Calculated properties

With ωB97M-V/SMD//B3LYP-D4 with 12 explicit outer waters plus a DLPNO-CCSD(T) correction found without them, we obtain for the aqueous equilibrium [Bi(H2O2)(OH)(H2O)4]²⁺ + HO2⁻ ⇌ [Bi(HO2)2(H2O)4]⁺ + H2O (ligand, in any protonation state: peroxide) (remark: the same calculation in ωB97M-V/SMD missed its lab check; the method's mean absolute error on like measurements is 2.3 log units) a decadic logarithm of the complexation constant at 25 °C of 9.7.